First-principles data

Si2N2O (space group Cmc21), C on N's site next to C on N's site, charge 0, spin 1, about C1 symmetry
functional: PBEsol on HSE06 geometries
remark: such values missed their lab check; not corrected for spin contamination
electron spin dipole-dipole part of the fine-structure parameter D: 2783 MHz
absolute value of the rhombic ZFS parameter E (spin-spin part): 533 MHz

monoclinic ZrO2 (space group P21/c, No. 14), magnesium–carbon defect pair (Mg_Zr–C_O), charge state 0, S = 1, O site with 3 Zr neighbors at 2.09 Å on average, approximate C1 symmetry
functional: r2SCAN on HSE06 geometries
remark: such values missed their lab check; not corrected for spin contamination; values under 150 MHz may be the supercell's
electron spin dipole-dipole part of the fine-structure parameter D: 16648 MHz
absolute value of the rhombic ZFS parameter E (spin-spin part): 140 MHz

wurtzite AlN, substitutional sodium impurity at the aluminum site, charge state +2, S = 1, approximately C_3v symmetry
functional: DD-PBE0 on HSE06 geometries
remark: such values missed their lab check; the ground state is unsure; may be spin-contaminated; not corrected for spin contamination
electron spin dipole-dipole part of the fine-structure parameter D: 4847 MHz
absolute value of the rhombic ZFS parameter E (spin-spin part): 0.00 MHz

diamond (C), substitutional lithium impurity, S = 3/2 center, net charge 0, symmetry ~C3v
functional: HSE06 hybrid DFT
remark: such values missed their lab check; not corrected for spin contamination
electron spin dipole-dipole part of the fine-structure parameter D: -413 MHz
absolute value of the rhombic ZFS parameter E (spin-spin part): 0.00 MHz